Simulation summary

Zr<sub>0.367</sub>Ti<sub>0.633</sub>S<sub>3</sub> (space group P2<sub>1</sub>/m), randomly mixed alloy / r2SCAN+rVV10 / formation energy: -1.25 eV/atom
titanite (CaO<sub>5</sub>SiTi) (space group C2/c), Ti antisite on the Ca site / r2SCAN with HSE06 band edges (remark: further charges may be stable) / zero phonon line (hole capture at charge +1): 2.95 eV / relaxation energy (hole capture at charge +1): 1.27 eV / mean phonon energy (hole capture at charge +1): 60 meV / classical barrier to nonradiative capture (hole capture at charge +1): 0.56 eV / emission peak if radiative (hole capture at charge +1): 1.69 eV / emission width at 300 K (hole capture at charge +1): 0.72 eV
BeSe<sub>2</sub>Zn (space group I-42d), Se self-interstitial / HSE06 / transition level above valence band (+2/+1): 0.34 eV / transition level below conduction band (+2/+1): 3.27 eV / transition level above valence band (+1/0): 0.51 eV / transition level below conduction band (+1/0): 3.10 eV / transition level above valence band (0/-2): 3.24 eV / transition level below conduction band (0/-2): 0.37 eV
zincite (OZn), complex of Si at the Zn position and H in an interstitial position / r2SCAN / binding energy (positive if they attract) (Si_Zn(+2) + H_i(+1) → Si_Zn–H_i(+3)): -0.87 eV